r²SCAN+rVV10 run on Ba3GaSe4Cl (space group Pnma) finished: E_f = -2.08 eV atom⁻¹